Crystal; Symmetry; Case; Method; Remark; net magnetization [μB/atom]
CaCu3Ti2; P4/mmm, tetragonal; -; DFT (LDA); -; 0.13
nickel phosphorus triselenide; C2/m, monoclinic; +3.6% (001) biaxial strain; r2SCAN+rVV10; not the ground state; 0.40
CdLa2O6V; R-3, rhombohedral; using the MgLa2VO6 cell parameters; M06-SX; -; 0.10
NbCo5; Cmmm; -; r2SCAN+rVV10; -; 1.08